First-principles data

Formula  Symmetry  Case  Functional  Remark  Result
Ti2Cr6C4AsP3  Cm  on the lattice of Ti2V6C4AsP3  PBEsol  -  net magnetic moment 0.22 μB/atom
TiZnPb2  P4/mmm  -  HSE06  doubtful  mean Fermi velocity 5.575 10⁵ m/s
Cd2Hg3ZnS6  Cm  at 2 GPa  HSE06  -  computed smallest direct gap 1.326 eV
Au5 Cu3  I4mm  at 8 GPa  EV93  -  density of states within about 0.2 eV of the Fermi level 0.263 states/eV per atom
Cl  Cmce  at 3 GPa  HSE06+D3  -  lowest optical phonon at the zone centre (negative if imaginary) 51.85 cm⁻¹
Ba1 In8 Ni2 Rh4 Sr1  P2/m  on the lattice of BaSrIr2Rh4In8  r2SCAN  -  density of states within about 0.4 eV of the Fermi level 0.536 states/eV per atom
Cs2KTbCl6  Fm-3m  -  r²SCAN50  -  net magnetic moment 0.60 μB/atom
As2 B1 Ga2 P1  Imm2  +3% biaxial strain in the (001) plane, other dimensions held  PET-OMat-S (machine-learned potential)  -  energy relative to the unstrained cell 19.23 meV/atom; mean in-plane stress, positive in tension 4.944 GPa
Fe2Ir5Ni2Si  P4/mmm  -  r2SCAN  -  density of states within about 0.2 eV of the Fermi level 1.057 states/eV per atom
N3 O1 Zr4  Cmmm  -  PBEsol  -  density of states within about 0.2 eV of the Fermi level 0.361 states/eV per atom
Ba1 La1 Mn2 S5  P4/mmm  +0.75% biaxial strain in the (001) plane  PBEsol  -  strain normal to the (001) plane -0.412 %
Fe8 Hf3 Ti1  R3m  +0.75% biaxial strain in the (10-10) plane  r2SCAN  doubtful  volume 14.3 Å³/atom
double perovskite LiLa2NbO6  -  -  HSE06  -  computed band gap 5.17 eV
Cd4Sn2S3Te3  P3m1  -  r2SCAN  -  formation energy -0.44 eV/atom
Al2 In2 N1 P3  P3m1  -  GFN1-xTB (tight binding)  doubtful: the cell is unstable against strain in DFT  elastic constant C44 11.51 GPa; Poisson's ratio (Hill average) 0.377; Vickers hardness (empirical estimate) 2.803 GPa; longitudinal speed of sound in a polycrystal 5.018 km/s; transverse speed of sound in a polycrystal 2.232 km/s; elastic Debye temperature 268.6 K
Ba3 Nb1 O9 Sr1 Ta1  P3m1  +3% biaxial strain in the (0001) plane  GW (G₀W₀@HSE06)  -  computed band gap 5.01 eV